Simulation summary

r²SCAN+rVV10 predicts that MoF6/hydroxylated m-HfO2(001), bridging OH density 7.6 nm⁻² (coverage 0.95 per nm², reacted: split into MoOF5 (with O from the surface, on Hf) and F (on Hf), 1 Mo-F bond opened) (remark: not checked against measurements; other products may be lower) has a reaction energy for chemisorption from the gas, with reaction at the surface (negative = exothermic) of -2.99 eV. rev-vdW-DF2 gives bis(cyclopentadienyl)magnesium adsorbed on a bare Ta(110) slab (coverage 0.81 per nm², reacted: split into MgC10H8 (on Ta) and 2 × H (on Ta), 2 Mg-C and 2 C-H bonds opened) (remark: the same calculation in r2SCAN+rVV10 missed its lab check; other products may be lower) a reaction energy for chemisorption from the gas, with reaction at the surface (negative = exothermic) of -4.54 eV. ωB97M-V//r²SCAN+rVV10 gives InMe3 adsorbed on β-Si3N4(0001) with 6.0 Cl and 6.0 NH per nm² (coverage 0.67 per nm², reacted: split into InC2H6Cl (with Cl from the surface, unbound) and CH3 (on Si), 1 In-C bond opened) (remark: not checked against measurements; other products may be lower) a reaction energy for chemisorption from the gas, with reaction at the surface (negative = exothermic) of -1.30 eV. vdW-DF2 predicts that OH on unpassivated TiC(100) (coverage 0.82 per nm², reacted: split into O (on C and Ti) and H (on C), 1 O-H bond opened) (remark: the same calculation in r2SCAN+rVV10 missed its lab check; other products may be lower) has a reaction energy for chemisorption from the gas, with reaction at the surface (negative = exothermic) of -3.28 eV. rev-vdW-DF2//r²SCAN+rVV10 gives SiH2(NEt2)2 adsorbed on chlorinated rutile TiO2(110), with 2.6 terminal Cl and 2.6 bridging Cl per nm² (coverage 0.44 per nm², reacted: its Si on 1 O, rearranged, and in the adsorbate 1 Si-H bond opened and 1 N-H bond formed) (remark: not checked against measurements; depends on the slab's thickness; other products may be lower) a reaction energy for chemisorption from the gas, with reaction at the surface (negative = exothermic) of -2.77 eV. r²SCAN+rVV10 predicts that Zr(NEtMe)4 adsorbed on Si0.5Ge0.5(100), with OH on each dimer's Si and H on its Ge, on alternate sides of the row (coverage 0.41 per nm², reacted: ZrC12H33N4 (with H from the surface, on O)) (remark: not checked against measurements; one random arrangement of the alloy; other products may be lower) has a reaction energy for chemisorption from the gas, with reaction at the surface (negative = exothermic) of -2.38 eV. HSE06-D3//r²SCAN+rVV10 predicts that acetic acid adsorbed on hydroxylated monoclinic ZrO2(001), with 7.5 bridging OH per nm² (coverage 0.93 per nm², reacted: split into C2H3O2 (on Zr) and H (on O), 1 O-H bond opened) (remark: not checked against measurements; other products may be lower) has a reaction energy for chemisorption from the gas, with reaction at the surface (negative = exothermic) of -1.61 eV. rev-vdW-DF2//r²SCAN+rVV10 predicts that Me3In on the clean (110) face of InAs (coverage 0.64 per nm², reacted: split into InC2H6 (on As) and CH3 (on In), 1 In-C bond opened) (remark: the same calculation in r2SCAN+rVV10 missed its lab check; other products may be lower) has a reaction energy for chemisorption from the gas, with reaction at the surface (negative = exothermic) of -1.21 eV. RPBE-D3//r²SCAN+rVV10 predicts that adsorbed WCl5 on β-Ga2O3(010) after fluorination to 2.9 terminal plus 8.7 bridging F per nm² (coverage 0.73 per nm², reacted: split into WCl4 (on F and Ga) and Cl (on Ga), 1 W-Cl bond opened) (remark: not checked against measurements; the surface is metastable, as it has a lower form; other products may be lower) has a reaction energy for chemisorption from the gas, with reaction at the surface (negative = exothermic) of -1.80 eV. r²SCAN+rVV10 gives SiH2(NHtBu)2 adsorbed on bare TiN(111), ending in Ti (coverage 0.68 per nm², reacted: split into SiC8H21N2 (on Ti) and H (on Ti), 1 Si-H bond opened) (remark: this method missed its lab check; the slab's magnetism is unchecked; the slab's magnetism is probably much exaggerated; other products may be lower) a reaction energy for chemisorption from the gas, with reaction at the surface (negative = exothermic) of -4.39 eV. r²SCAN+rVV10 predicts that hexafluoroacetylacetone (enol) adsorbed on GaN(0001), with NH2 on three in four of the top Ga atoms and NH3 on the rest (coverage 0.95 per nm², reacted: split into C5HO2F6 (unbound) and H (on N), 1 O-H bond opened) (remark: not checked against measurements; the slab has an unscreened polarization field; other products may be lower) has a reaction energy for chemisorption from the gas, with reaction at the surface (negative = exothermic) of -1.37 eV. rev-vdW-DF2//r²SCAN+rVV10 predicts that EtSH adsorbed on GaAs(110), with one OH on each top Ga and one H on each top As (coverage 0.74 per nm², reacted: split into C2H5S (on Ga) and H (on O), 1 S-H bond opened) (remark: not checked against measurements; the surface is metastable, as it has a lower form; other products may be lower) has a reaction energy for chemisorption from the gas, with reaction at the surface (negative = exothermic) of -0.75 eV. HSE06-D3//r²SCAN+rVV10 gives atomic N adsorbed on AlN(0001), with OH on three in four of the top Al atoms and H2O on the rest (coverage 1.00 per nm², reacted: NH (with H from the surface, on O)) (remark: not checked against measurements; the slab has an unscreened polarization field; the surface is metastable, as it has a lower form; other products may be lower) a reaction energy for chemisorption from the gas, with reaction at the surface (negative = exothermic) of -1.89 eV. RPBE-D3//r²SCAN+rVV10 predicts that OH adsorbed on amorphous Ta2O5 with 4.7 OH per nm² (coverage 0.79 per nm², reacted: OH2 (with H from the surface, unbound)) (remark: not checked against measurements; one small patch, and a learned potential made the glass; the surface is metastable, as it has a lower form; other products may be lower) has a reaction energy for chemisorption from the gas, with reaction at the surface (negative = exothermic) of -1.44 eV. r²SCAN+rVV10 gives SiH2I2 adsorbed on hydroxylated bixbyite In2O3(111), with 3.4 bridging OH per nm² (coverage 0.56 per nm², reacted: split into SiH2 (on O) and 2 × I (on In), 2 I-Si bonds opened) (remark: not checked against measurements; other products may be lower) a reaction energy for chemisorption from the gas, with reaction at the surface (negative = exothermic) of -3.79 eV. r²SCAN+rVV10 predicts that SiMe3(NMe2) adsorbed on α-quartz SiO2(10-10) with 7.6 vicinal silanols per nm² (coverage 0.76 per nm², reacted: SiC5H16N (with H from the surface, unbound)) (remark: this method missed its lab check; other products may be lower) has a reaction energy for chemisorption from the gas, with reaction at the surface (negative = exothermic) of -1.04 eV.